A sulfur-for-nitrogen substitution next to an iron-for-gallium substitution in wurtzite gallium nitride (space group P6_3mc) (charge 0, spin 2, about Cs symmetry, nucleus: Ga with 4 N at 1.90 to 1.97 Å, 3.27 Å from the atom with the most spin, mean of 2 alike) was studied in r²SCAN on HSE06 geometries (remark: the isotropic part lacks core polarization; in a test radical the isotropic part was over 25% off the all-electron value), where its isotropic ⁶⁹Ga hyperfine coupling a equals 10.3 MHz and its axial ⁶⁹Ga hyperfine coupling b (A∥ = a + 2b) equals 0.76 MHz. A sulfur-for-arsenic substitution next to a nitrogen-for-arsenic substitution in zinc-blende gallium arsenide (charge 0, spin 1/2, about Cs symmetry, nucleus: Ga with 4 As at 2.45 to 2.47 Å, 7.57 Å from the atom with the most spin) was studied in r²SCAN on HSE06 geometries (remark: this charge is never the stable one; probably depends on the cell's size; rough, as it's sensitive to the k-mesh; the isotropic part lacks core polarization; in a test radical the isotropic part was over 25% off the all-electron value), where its isotropic ⁶⁹Ga hyperfine coupling a equals 101 MHz and its axial ⁶⁹Ga hyperfine coupling b (A∥ = a + 2b) equals 2.08 MHz. A nitrogen-for-oxygen substitution next to a lithium-for-gallium substitution in monoclinic gallium oxide (charge +2, spin 1/2, on the Ga site with 4 O at a mean 1.84 Å and the O site with 3 Ga at a mean 1.87 Å, about C1 symmetry, nucleus: Ga with 3 O at 1.80 to 1.86 Å and 1 N at 2.06 Å, 2.06 Å from the atom with the most spin) was studied in DD-PBE0 on HSE06 geometries (remark: the isotropic part lacks core polarization), where its isotropic ⁶⁹Ga hyperfine coupling a equals -2.51 MHz and its axial ⁶⁹Ga hyperfine coupling b (A∥ = a + 2b) equals 7.54 MHz.